First-principles data

crystal	case	method	remark	Cu-O distance in the transition state (breaking bond) [Å]	magnitude of the transition state's imaginary frequency (rigid slab) [cm-1]	net Bader charge on the adsorbate in the transition state [e]	zero-point correction to the forward barrier [eV]
reaction Cu(dmap)2* → Cu(dmap)* + dmap* on Al-terminated θ-CuAl2(001) precovered with 1.1 dmap per nm²	1.83 nm² cell, dmap: 1-dimethylamino-2-propoxide	rev-vdW-DF2	the surface itself rearranges	3.07	48	-2.09	-0.01